## β-Si3N4(0001) with 6.0 NH2 and 6.0 NH per nm², etch step (*N)2(*NH)SiH + HF(g) → (*N)2(*NH)SiF + H2(g) (HF replacing H), 1.50 nm² cell
HSE06-D3(BJ)//r2SCAN+rVV10 with a CCSD(T) cluster correction results
remark: not checked against measurements
adsorption energy before reaction (negative if bound): -0.72 eV

## mono-F-terminated Si(111), one F per top-layer Si, etch step (*Si)3Si• + PF5(g) → (*Si)3SiF + PF4(g) (the dangling bond taking F from PF5), lateral cell area of 1.15 nm²
RPBE//r2SCAN+rVV10 results
remark: not checked against measurements; a structure isn't fully relaxed
adsorption energy before reaction (negative if bound): 0.22 eV
reaction energy (from the separated reactants to the separated products): -0.35 eV
reaction energy (from the separated reactants to the adsorbed products, before desorption): -0.22 eV